DFT results

r2SCAN+U+rVV10 run on Tl3Mn2I8 (C2/m) finished: ρλ along the worst axis = 381 ×10⁻¹⁶ Ω m², transport spin polarisation = 60 %
r²SCAN run on Nb₄Ir₅In (No. 123) finished: calculated SOC-corrected band gap = 0.00 eV